We ran hybrid DFT (HSE06) on copper replacing silicon in 4H-silicon carbide (No. 186) (4H polytype, charge 0, spin 3/2, on the hexagonal site of Si, about C3v symmetry, nucleus: C with 3 Si at 1.86 to 1.87 Å and 1 Cu at 2.01 Å, 2.01 Å from the atom with the most spin, mean of 3 alike) and found that its smallest-magnitude principal component of the carbon-13 HFC tensor is 8.27 MHz, its intermediate-magnitude principal value of the ¹³C hyperfine tensor is 8.57 MHz, its largest-magnitude principal component of the carbon-13 HFC tensor is 44.1 MHz and its core contribution to A_iso(¹³C) is -15.5 MHz.